Simulation summary

Within r2SCAN + T-matrix and Boltzmann transport, S at the O position in rocksalt magnesium oxide (neutral charge state) (remark: this method missed its lab check) is found to have a threshold defect concentration (10% decrease in lattice thermal conductivity κ_lat, 300 K) of 3.4e+19 cm^-3 and a threshold defect concentration (50% decrease in lattice thermal conductivity κ_lat, 300 K) of 7e+20 cm^-3.

Within HSE06 (partly with r2SCAN force constants) + T-matrix and Boltzmann transport, Zn on In's site in zinc-blende InAs [F-43m] (charge -1, no free-carrier scattering) (remark: the same calculation in r2SCAN missed its lab check on dopants that give free carriers; the defect's scattering is probably a little low; the change in the bonds probably reaches beyond the atoms calculated) is found to have a threshold defect concentration (10% decrease in lattice thermal conductivity κ_lat, 300 K) of 6.4e+19 cm^-3.

An interstitial Mo atom in diamond (carbon) (neutral charge state) was studied in PBEsol (partly with r2SCAN force constants) + T-matrix and Boltzmann transport (remark: the same calculation in r2SCAN missed its lab check; from a small supercell, whose images affect the defect strongly), where its threshold defect concentration (10% decrease in lattice thermal conductivity κ_lat, 300 K) equals 8.9e+17 cm^-3 and its threshold defect concentration (50% decrease in lattice thermal conductivity κ_lat, 300 K) equals 1.3e+19 cm^-3.

W at the Al position in alpha-alumina [No. 167] (defects of charge +3, no scattering by free electrons or holes, mean over crystal directions) was studied in PBEsol (partly with r2SCAN force constants) + T-matrix and Boltzmann transport (remark: the same calculation in r2SCAN missed its lab check on dopants that give free carriers; the defect's scattering is probably a little low), where its threshold defect concentration (10% decrease in lattice thermal conductivity κ_lat, 300 K) equals 1.1e+19 cm^-3 and its threshold defect concentration (50% decrease in lattice thermal conductivity κ_lat, 300 K) equals 1.7e+20 cm^-3.

Within r2SCAN + T-matrix and Boltzmann transport, Se at the C position in 4H-silicon carbide [No. 186] (4H, C(h) site, neutral defect, directionally averaged) (remark: this method missed its lab check) is found to have a threshold defect concentration (10% decrease in lattice thermal conductivity κ_lat, 300 K) of 2.3e+18 cm^-3 and a threshold defect concentration (50% decrease in lattice thermal conductivity κ_lat, 300 K) of 4.9e+19 cm^-3.

Ru at the Ga position in zincblende gallium arsenide (defect charge +1, carrier-phonon scattering not included) was studied in HSE06 (partly with r2SCAN force constants) + T-matrix and Boltzmann transport (remark: the same calculation in r2SCAN missed its lab check on dopants that give free carriers; the defect's scattering is probably a little low; from a small supercell, whose images affect the defect strongly), where its threshold defect concentration (10% decrease in lattice thermal conductivity κ_lat, 300 K) equals 4.9e+19 cm^-3 and its threshold defect concentration (50% decrease in lattice thermal conductivity κ_lat, 300 K) equals 8.1e+20 cm^-3.

Within r2SCAN + T-matrix and Boltzmann transport, Fe at the Al position in wurtzite aluminum nitride [No. 186] (isotropic average, +1 charge state, 4 unpaired spins, electron-phonon scattering not included) (remark: this method missed its lab check on dopants that give free carriers; the defect's scattering is probably a little low; leaves out scattering by the defect's spin or reorientation; sensitive to a small gap between the defect's levels) is found to have a threshold defect concentration (10% decrease in lattice thermal conductivity κ_lat, 300 K) of 5e+18 cm^-3 and a threshold defect concentration (50% decrease in lattice thermal conductivity κ_lat, 300 K) of 7.3e+19 cm^-3.

Ge on In's site in bixbyite In2O3 [Ia-3] (S6-symmetric In site, charge +1, no free-carrier scattering) was studied in PBEsol (partly with r2SCAN force constants) + T-matrix and Boltzmann transport (remark: the same calculation in r2SCAN missed its lab check on dopants that give free carriers; the defect's scattering is probably a little low), where its threshold defect concentration (10% decrease in lattice thermal conductivity κ_lat, 300 K) equals 2.5e+20 cm^-3.

Within PBEsol (partly with r2SCAN force constants) + T-matrix and Boltzmann transport, Au at the In position in cubic indium phosphide [No. 216] (charge q = 0, 2S = 2) (remark: the same calculation in r2SCAN missed its lab check; leaves out scattering by the defect's spin or reorientation; from a small supercell, whose images affect the defect strongly; sensitive to a small gap between the defect's levels) is found to have a threshold defect concentration (10% decrease in lattice thermal conductivity κ_lat, 300 K) of 9e+17 cm^-3 and a threshold defect concentration (50% decrease in lattice thermal conductivity κ_lat, 300 K) of 1.8e+19 cm^-3.

Within PBEsol (partly with r2SCAN force constants) + T-matrix and Boltzmann transport, H on N's site in wurtzite GaN [P63mc] (neutral, H relaxed off the site, like an interstitial beside a vacancy, averaged over directions) (remark: the same calculation in r2SCAN missed its lab check; from a small supercell, whose images affect the defect strongly) is found to have a threshold defect concentration (10% decrease in lattice thermal conductivity κ_lat, 300 K) of 3.3e+18 cm^-3 and a threshold defect concentration (50% decrease in lattice thermal conductivity κ_lat, 300 K) of 4.5e+19 cm^-3.

Within PBEsol (partly with r2SCAN force constants) + T-matrix and Boltzmann transport, a Pt substitutional in diamond cubic silicon (defect charge +1, spin moment 1 μ_B, phonon-electron scattering not included) (remark: the same calculation in r2SCAN missed its lab check on dopants that give free carriers; leaves out scattering by the defect's spin or reorientation; rough, as its electronic state depends on the k-points) is found to have a threshold defect concentration (10% decrease in lattice thermal conductivity κ_lat, 300 K) of 6.5e+17 cm^-3 and a threshold defect concentration (50% decrease in lattice thermal conductivity κ_lat, 300 K) of 2.3e+19 cm^-3.

Ga at the Al position in cubic aluminum phosphide (neutral charge state) was studied in r2SCAN + T-matrix and Boltzmann transport (remark: this method missed its lab check), where its threshold defect concentration (10% decrease in lattice thermal conductivity κ_lat, 300 K) equals 1.1e+19 cm^-3 and its threshold defect concentration (50% decrease in lattice thermal conductivity κ_lat, 300 K) equals 1.6e+20 cm^-3.